scalar-relativistic r2SCAN predicts that an isolated pair of neutral Ni and Os atoms (lowest electronic state found, the interaction energy over the bare nuclei's repulsion) (remark: not checked against measurements; lacks spin-orbit coupling, which matters here) has a screening function φ(1 Å) of 0.00458, a screening function φ(1.1 Å) of 0.00300, a screening function φ(1.2 Å) of 0.00194, a screening function φ(1.3 Å) of 0.00123, a screening function φ(1.4 Å) of 0.000762 and a screening function φ(1.5 Å) of 0.000430.